Calculated properties

Calculations on BaRh2Si2 in P21/c with r²SCAN yield a field gradient Vzz (Ba) of -7.41 ×10²¹ V/m², a field gradient's asymmetry (Ba) of 0.80, a quadrupole coupling size (Ba) of 42.3 MHz and a highest NQR line (Ba) of 23.3 MHz. With HSE, we obtain for SrBi5O9 in P1 a calculated band gap of 1.57 eV. Calculations on AcPdI in R-3m with r2SCAN+rVV10 shifted to the HSE06 gap yield a refractive index at 589 nm (across c) of 2.67 and a refractive index at 589 nm (along c) of 2.83. With r²SCAN, we obtain for MoMn2PtN in P4/mmm a formation energy of -0.46 eV/atom. With r²SCAN, we obtain for Ca5Ga2 in Ibam an absorption of a small sphere in water (400 to 700 nm) of 23 μm²/μm³ and an absorption of a small sphere in water (700 to 1350 nm) of 5.0 μm²/μm³. With r²SCAN, we obtain for Mg2Ag3Ga2 in Immm a quadrupole coupling size (Ga) of 32.3 MHz and a highest NQR line (Ga) of 16.8 MHz. Calculations on Ba4Ge5Si2 in P2/m with r²SCAN yield an interband ε2 (0.5 eV) of 33, an interband ε2 (0.75 eV) of 35, an interband ε2 (1 eV) of 29, an interband ε2 (1.25 eV) of 21, an interband ε2 (1.5 eV) of 18 and an interband ε2 (2 eV) of 15. Calculations on Nd3CoAlS7 in P63 with r²SCAN yield a field gradient Vzz (Co) of -9.71 ×10²¹ V/m², a field gradient's asymmetry (Co) of 0.36, a quadrupole coupling size (Co) of 98.6 MHz, a highest NQR line (Co) of 20.8 MHz, a field gradient Vzz (Al) of -0.21 ×10²¹ V/m² and a field gradient's asymmetry (Al) of 0.12. Calculations on NpNBr in R-3m with HSE yield a calculated band gap of 1.80 eV. Calculations on TlBeCrTe3 in P21/m with r2SCAN+rVV10 yield an energy above hull of 58 meV/atom, a cohesive energy of 3.30 eV/atom, a density of 6.53 g/cm³ and a formation energy with spin-orbit coupling of -0.355 eV/atom. With r²SCAN, we obtain for CaLaCu10 in Pmmm a plasma frequency of 4.62 eV, a rms Fermi velocity of 5.24 ×10⁵ m/s, a resistivity times mean free path of 13.3 ×10⁻¹⁶ Ω m², a lowest plasma frequency of 3.50 eV, a highest plasma frequency of 6.04 eV and a resistivity times mean free path along best axis of 8.67 ×10⁻¹⁶ Ω m². With r²SCAN, we obtain for HfTiMn4 in R3m a volume of 14.9 Å³/atom. With r²SCAN, we obtain for Fr3AmSb2O6 in P-3m1 an other spins edge below the valence band top of 1.49 eV and an other spins edge above the conduction band bottom of 1.25 eV. With r2SCAN+rVV10, we obtain for Cs4RbCuO2Se in P4/mmm an electron density of states mass of 0.63 m_e, an effective density of conduction states at 300 K of 1.3e+19 per cm³, a distance to the next conduction band of 0.98 eV, a hole mass of 2.7 m_e, a hole density of states mass of 9.0 m_e and an effective density of valence states at 300 K of 6.8e+20 per cm³. Calculations on HfZr5 in P6/mmm with r²SCAN yield an electrons per atom (filled shells, Hf 5d) of 2.8, a band centre from the Fermi level (filled shells, Hf 5d) of -1.67 eV, an electrons per atom (filled shells, Zr 4d) of 3.2 and a band centre from the Fermi level (filled shells, Zr 4d) of -1.55 eV. With r2SCAN+rVV10, we obtain for LiBH4·H2O in P21/c a bulk over shear modulus of 2.53, a longitudinal sound speed of 5.02 km/s, a transverse sound speed of 2.55 km/s, a mean sound speed of 2.86 km/s, a Debye temperature of 412 K and a minimum lattice thermal conductivity of 1.3 W/(m K). With r²SCAN, we obtain for ordered Cs0.5K0.5BF4 in R-3m a calculated band gap of 9.02 eV. With r2SCAN+rVV10, we obtain for Ba2LaInSe4 in P2/m a bulk modulus of 42 GPa. With r2SCAN+rVV10 shifted to the HSE06 gap, we obtain for Cs2AgVS4 in Fddd a refractive index at long wavelengths of 2.19, an electronic permittivity of 4.80, a refractive index at 589 nm of 2.40, a birefringence at long wavelengths of 0.142, a birefringence at 589 nm of 0.175 and an onset of direct absorption at 1 per μm of 2.61 eV. With r²SCAN, we obtain for LaRu2SbN in Cmcm a plasma frequency of 3.10 eV, a rms Fermi velocity of 4.48 ×10⁵ m/s, a resistivity times mean free path of 24.3 ×10⁻¹⁶ Ω m², a lowest plasma frequency of 2.61 eV, a highest plasma frequency of 3.59 eV and a resistivity times mean free path along best axis of 19.1 ×10⁻¹⁶ Ω m². With r²SCAN, we obtain for Y2MnGa3 in P63/mmc a site moments (Y) of -0.06 μB, a site moments (Mn) of 3.73 μB and a site moments (Ga) of -0.04 μB. With r²SCAN, we obtain for CoFeS4 in P21/c a net magnetic moment of 0.17 μB/atom. With r2SCAN+U, we obtain for Mn2Cm3Sb3O14 in R-3m a mean electron effective mass of 0.36 m_e. Calculations on LuTeAt in Pmmn with r2SCAN shifted to the HSE06 gap with spin–orbit coupling yield a refractive index at 589 nm (along a) of 3.12, a refractive index at 589 nm (along b) of 3.19 and a refractive index at 589 nm (along c) of 2.77.